Simulation summary

triclinic SrVSbO6 [P-1, #2] (P-1 ordering, 67% unlike pairs) was studied in DFT-r2SCAN, where its onset of strong absorption (10 per μm) equals 2.910 eV, its reflectance at 589 nm equals 16.33 %, its refractive index at 589 nm equals 2.357, its extinction coefficient at 589 nm equals 0.007 and its refractive index at 193 nm equals 1.894.

rock-salt CsH was studied in DFT-PBEsol, where its Poisson's ratio (Hill average) equals 0.203, its longitudinal speed of sound in a polycrystal equals 2.348 km/s, its transverse speed of sound in a polycrystal equals 1.434 km/s and its elastic Debye temperature equals 150.9 K.

Within LDA (VWN), MnCoGe [P-62m] is found to have a theoretical band gap of 0.00 eV.

trigonal ZnS [P3m1, #156] (+1% isotropic strain within the (10-10) plane) was studied in DFT-r2SCAN, where its theoretical smallest direct gap equals 2.615 eV. Experimentally, ZnS (sphalerite, F-43m) has a band gap of 3.8 eV (p-type).